Simulation summary

With r²SCAN+rVV10, we obtain for Ar(100)/Cu2WS4(001) an interfacial work of separation of 0.159 J/m2, a shortest nearest-neighbour distance across the interface of 3.86 Å and an interfacial dipole energy of -0.0838 eV.

With r²SCAN+rVV10, we obtain for Fm-3m Na2Te(110) on I-42d CuInSe2(101) an interfacial work of separation of 0.652 J/m2, a shortest nearest-neighbour distance across the interface of 2.74 Å and an interfacial dipole energy of -1.44 eV.

Calculations on HfIr3(110)/ScPtSb(110) with r²SCAN+rVV10 (remark: this method failed a lab check: work of separation) yield an interfacial work of separation of 3.49 J/m2.

Calculations on Ta(100)/MgSc2S4(100) with r²SCAN+rVV10 (remark: this method failed a lab check: work of separation) yield an interfacial work of separation of 2.23 J/m2.

With r²SCAN+rVV10, we obtain for SrCl2(110)/BeSiN2(010) an interfacial work of separation of 0.570 J/m2, a shortest nearest-neighbour distance across the interface of 2.32 Å and an interfacial dipole energy of -1.36 eV.

With r²SCAN+rVV10, we obtain for Na(110)/TbHg(110) an interfacial work of separation of 0.930 J/m2, a shortest nearest-neighbour distance across the interface of 3.21 Å and a ΔΦ (Na relative to TbHg) of -0.886 eV.

With r²SCAN+rVV10, we obtain for R-3m Sb(01-15) on I4/mmm Mn2Au(110) an interfacial work of separation of 1.17 J/m2, a shortest nearest-neighbour distance across the interface of 2.64 Å and a ΔΦ (Sb relative to Mn2Au) of -0.494 eV.

With r²SCAN+rVV10, we obtain for PbBrF(001)/CrN(100) an interfacial work of separation of 0.509 J/m2, a shortest nearest-neighbour distance across the interface of 2.87 Å and an interfacial dipole energy of 0.210 eV.

With r²SCAN+rVV10, we obtain for P63/mmc Lu(0001) on Fm-3m Na2O(111) (remark: this method failed a lab check: work of separation) an interfacial work of separation of 1.05 J/m2.

With r²SCAN+rVV10, we obtain for Fm-3m Ca(111) on Fm-3m PoO2(111) (remark: this method failed a lab check: work of separation) an interfacial work of separation of 9.67 J/m2.

Calculations on NbAu2(10-11)/Li(110) with r²SCAN+rVV10 yield an interfacial work of separation of 2.54 J/m2, a shortest nearest-neighbour distance across the interface of 2.51 Å and a ΔΦ (NbAu2 relative to Li) of 1.53 eV.

With r²SCAN+rVV10, we obtain for YGe3(010)/TaC(100) an interfacial work of separation of 1.73 J/m2, a shortest nearest-neighbour distance across the interface of 2.56 Å and a ΔΦ (YGe3 relative to TaC) of -0.877 eV.

With r²SCAN+rVV10, we obtain for AlP(110)/NdScO3(100) an interfacial work of separation of 2.07 J/m2, a shortest nearest-neighbour distance across the interface of 1.79 Å and an interfacial dipole energy of 1.63 eV.

With r²SCAN+rVV10, we obtain for BaSrTi2O6(100) [perovskite (110)]/HgCdTe2(100) [zincblende (110)] an interfacial work of separation of 0.568 J/m2, a shortest nearest-neighbour distance across the interface of 2.21 Å and an interfacial dipole energy of -0.693 eV.

Calculations on TiO2(112) (I41/amd)/Bi2OS2(001) with r²SCAN+rVV10 yield an interfacial work of separation of 0.515 J/m2, a shortest nearest-neighbour distance across the interface of 2.40 Å and an interfacial dipole energy of 1.06 eV.

With r²SCAN+rVV10, we obtain for Cmc21 Rb2S3(110) on P-3m1 ZrSe2(0001) an interfacial work of separation of 0.277 J/m2, a shortest nearest-neighbour distance across the interface of 3.28 Å and an interfacial dipole energy of -1.61 eV.